Calculated properties

chalcopyrite MgGeAs2 by r2SCAN+rVV10 → a-axis lattice thermal conductivity at 300 K (r2SCAN, phonon BTE) 14.29 W m-1 K-1, lattice thermal cond. κ_latt ∥ b (T = 300 K, r2SCAN, Boltzmann eq.) 14.29 W m-1 K-1, c-axis phonon thermal conductivity κph at T = 300 K (Boltzmann transport equation, r²SCAN meta-GGA) 15.96 W m-1 K-1, κ-weighted median phonon MFP (r2SCAN, BTE, 300 K) 165.1 nm, average lattice thermal conductivity κL at 300 K without isotope scattering (Boltzmann transport equation, r2SCAN) 15.17 W m-1 K-1, fractional four-phonon contribution to the inverse lifetime of heat-carrying phonons at 300 K from Boltzmann transport theory at the r2SCAN level 9.8 %
bismuth gallium selenide Bi2Ga2Se5 (P-3m1) by r2SCAN+rVV10 → T_vis (daylight, 10 nm thick film) 15 %, negative of the ratio of the real to the imaginary part of the permittivity at 1550 nm 0.00, R at 1550 nm 45 %, absolute reflectance anisotropy between polarizations at 1550 nm 0 points
Cd1 Mg2 S2 Se1 (P3m1) by r2SCAN+rVV10 → V/N 19 A^3/atom
Sb1 Sc2 Te1 (P63/mmc) by r2SCAN+rVV10, at 300 K with vibrations → equilibrium volume at 300 K (r2SCAN + phonons) 25.52 A^3/atom
strontium lanthanum selenide SrLa2Se4 (I-42d) by HSE06 hybrid DFT → calculated band-gap energy 2.6 eV
Cu1 Ga1 S1 Te1 (Cc), temperature: 600, bands: hse06, carriers: electrons, doping: 19 by strained cells' levels (r2SCAN, without spin-orbit coupling) → deformation potential constant E1 for electrons 7.2 eV
tantalum iron germanide Ta4FeGe (P4/nbm), spin polarisation off by r2SCAN meta-GGA → V/N 16 A^3/atom
Bi2 Ge3 Te6 (R3m) by r2SCAN+rVV10 → compression modulus 32 GPa